Computed values

the bcc Mo Σ11 (113)[1-10] symmetric tilt grain boundary containing P (Γ = 1/0.99 atoms/nm²) was studied in DFT (r2SCAN) (remark: this method missed its lab check), where its solute binding energy at the most stable site relative to a substitutional site in bulk Mo, negative if bound equals -2.22 eV.